First-principles data

Calculations on MgCu2Ga2S5 (space group No. 8) with PET-OMat-S (machine-learned potential) yield an elastic Debye temperature of 342.6 K. With hybrid DFT (HSE06), we obtain for MoTiSiGe3 (space group No. 5) an elastic Debye temperature of 514.8 K. With DFT-PBEsol, we obtain for NaAlSbH (space group P63mc) an elastic Debye temperature of 282.0 K. With DFT-PBEsol, we obtain for KLiMgTe2 (space group No. 156) an elastic Debye temperature of 206.5 K. With HISS, we obtain for Ru2CuAl3 (space group No. 65) an elastic Debye temperature of 585.2 K. With DFT-PBEsol, we obtain for ordered YAs0.75Sb0.25 (space group No. 65) an elastic Debye temperature of 326.5 K. Calculations on Si5Sn (space group I-4m2) with vdW-DF3-opt2 yield an elastic Debye temperature of 464.9 K. With HSE03+SOC, we obtain for LiSr2CuO4 (space group No. 123) an elastic Debye temperature of 464.3 K. With DFT-PBEsol, we obtain for Ba2AgAs (space group No. 166) an elastic Debye temperature of 151.7 K. With DFT-PBEsol, we obtain for Ba3S2Se (space group P-3m1) an elastic Debye temperature of 238.1 K. With DFT-PBEsol, we obtain for SrCaAlTaO6 (space group No. 216) an elastic Debye temperature of 616.9 K. Calculations on Zr2MoCu (space group No. 123) with DFT-PBEsol yield an elastic Debye temperature of 300.6 K.